First-principles data

Hf₂ZrTiN₄ (P3m1, No. 156); HSE06; density of states within about 0.4 eV of the Fermi energy 0.213 states/eV per atom
AlB₂ (aluminium diboride) (P6/mmm, No. 191), (112̄0)-oriented surface, 9.0 Å film; r2SCAN; specific surface energy 2.17 J/m^2